Simulation summary

r2SCAN ΔSCF on r2SCAN+rVV10 geometries run on pristine tungsten (110) substrate, surface W atom (bonded to H and 10 W, and to N of the adsorbate; 0.2 Å above the adsorbate-free surface's top heavy atom) beside reacted Ti(NMe2)4 (split into C8H23N4Ti (on W) and H (on W)), at a coverage of 0.88/nm² (remark: its lab check passed, but had no case like this; other products may be lower) finished: W 4f7/2 XPS peak position on a Fermi-referenced binding-energy scale calibrated with one measured line = 31.40 eV, W 4f7/2 BE shift from the substrate signal = 0.01 eV, ΔBE_initial(W 4f7/2) vs. substrate peak = 0.16 eV, final-state (screening) contribution to the W 4f7/2 binding energy shift from the substrate line = -0.15 eV
RPBE ΔSCF on r2SCAN+rVV10 geometries run on clean TiN(100) surface, W atom (bonded to 6 F, and to N of the surface) of intact adsorbed WF6, at a coverage of 0.86/nm² (remark: its lab check passed, but had no case like this; its calibration, in a metal, may not carry over; less sure for a transition metal in a compound) finished: W 4f7/2 XPS peak position on a Fermi-referenced binding-energy scale calibrated with one measured line = 33.70 eV
PBEsol ΔSCF on r2SCAN geometries run on monoclinic HfO2(010) sandwiched between W(110) electrodes with 5.6 additional O atoms/nm², W atom (bonded to 3 O at 2.11 to 2.46 Å and 7 W at 2.65 to 3.23 Å; in the electrode's outer plane) in a stack (remark: atoms' shifts narrowly missed their lab check; one small model of the interface) finished: Fermi-level-referenced W 4f7/2 binding energy (calibrated with one measured line) = 31.70 eV, E_B(W 4f) − mean E_B(W 4f, electrode interior) = 0.56 eV, initial-state W 4f binding-energy shift with respect to the average line position in the electrode interior = 0.77 eV, final-state relaxation contribution to the W 4f binding-energy shift with respect to the average line inside the electrode = -0.21 eV
r2SCAN ΔSCF run on W(001)/orthorhombic Hf0.5Zr0.5O2/W(001) stack with 6.0 extra O atoms per nm², W atom (bonded to 3 O at 1.98 to 2.39 Å and 7 W at 2.75 to 3.31 Å; in the electrode's outer plane that the polarization points away from) in a stack (remark: atoms' shifts narrowly missed their lab check; one small model of the interface; the stack has a lower, rebuilt form) finished: Fermi-level-referenced W 4f7/2 binding energy (calibrated with one measured line) = 31.91 eV, E_B(W 4f) − mean E_B(W 4f, electrode interior) = 0.93 eV